RhCl(CO)2* dissociation to Rh(CO)2* + Cl* on O/Rh(111) with 9.9 O atoms/nm², 1.01 nm² cell | harmonic transition-state theory on rev-vdW-DF2 (remark: this method missed its lab check on clean surfaces' barriers; the layer rearranges into a higher form than its reference, and a lower one may exist; the search may have missed a lower arrangement of the layer) | log10 of the forward rate constant in s⁻¹ at 200 °C 5.7 | log10 of the forward rate constant in s⁻¹ at 300 °C 6.9 | log10 of the forward rate constant in s⁻¹ at 400 °C 7.8 | 300 °C reverse rate constant per site at unit coverages, log10(k/s⁻¹) 11.2 | log10 of the probability of reaction per impinging gas molecule at 300 °C, provided the layer does not block it 0.0
adsorbed BH3 on alpha-cristobalite SiO2(101), 4.9 single SiOH/nm², coverage 0.61 per nm², intact | HSE06-D3//r2SCAN+rVV10 (remark: the same calculation in r2SCAN+rVV10 missed its lab check) | adsorption energy relative to ½ B2H6 0.13 eV